r²SCAN+rVV10 gives Br₆CaHoK (space group P3̄1c) a K 3p orbital occupancy per atom of 6.0, a normalized first moment of the occupied K 3p projected density of states about the VBM of -11.58 eV, a Ho 5d orbital occupancy per atom of 1.7, a Br 4p orbital occupancy per atom of 5.6 and a normalized first moment of the occupied Br 4p projected density of states about the VBM of -1.04 eV. r²SCAN+rVV10 predicts that La₅S₄Sb (space group I4/mmm) (remark: metallic, and in good metals electrons carry most of the heat) has a bulk/shear modulus ratio of 1.87, a longitudinal wave velocity of 4.79 km/s, a transverse acoustic velocity of 2.68 km/s, an average acoustic velocity of 2.98 km/s, a ΘD of 295 K and a minimal lattice thermal conductivity (k_min) of 0.62 W/mK. DFT (r2SCAN) gives GeNdSc (space group I4/mmm) an unscreened free-electron (Drude) plasma energy of 2.18 eV, a minimum principal-axis bare plasma energy ħω_p,min of 1.48 eV, a lowest volume plasmon energy Ep of 14.07 eV, a fraction of incident sunlight absorbed by an opaque specimen of 54 %, a visible light transmittance of a 10 nm film of 29 % and a bandwidth of hyperbolic dispersion of 0.00 eV. DFT (r2SCAN) predicts that AuGeP₂ (space group I4̄2d) has an average volume per atom of 20.7 Å3/atom. DFT (r2SCAN) predicts that As₂BiP₃Sc₆ (space group C2/m) has an E_form of -1.48 eV per atom. DFT (r2SCAN) gives B₂Cu₅Pt₅ (space group F4̄3m) a shear modulus of elasticity of 50.6 GPa, a Young's modulus of 141 GPa, a ν of 0.39, a D_calc of 14.7 g/cm^3, a bulk modulus −V(∂P/∂V) of 222 GPa and a universal anisotropy of 0.01. DFT (r2SCAN) gives Cu₂ScZr (space group Cmcm) a magnetization of 0.083 T and a spin polarization ratio at the Fermi level of 15 %. DFT (r2SCAN) predicts that HNaO₆P₂ (space group C2/c) has an average Bader charge of Na of 0.91 e, an average Bader charge of H of 0.68 e, an average Bader charge of P of 3.87 e and an average Bader charge of O of -1.56 e.